Formula	Symmetry	System	Theory	Remark	Phonon thermal conductivity κ$_{ph}$ in the best heat-conducting direction at room temperature (Boltzmann transport, PBEsol functional) [W/m·K]	Average κ$_L$ at room temperature without isotope scattering (PBEsol, phonon BTE) [W/m·K]	a-axis lattice thermal conductivity at room temperature (BTE, PBEsol) [W/m·K]	κ$_L$ along b at room temperature (BTE, PBEsol) [W/m·K]	κ$_L$ along the c axis at room temperature from the phonon BTE with PBEsol [W/m·K]
Nb$_3$Ni$_3$C	Fd$\bar{3}$m, #227	temperature: 300	PBEsol	without scattering by electrons; metallic, and in good metals electrons carry most of the heat; the lattice part leaves out scattering by electrons, so may be too high	3.63	3.68	3.63	3.63	3.63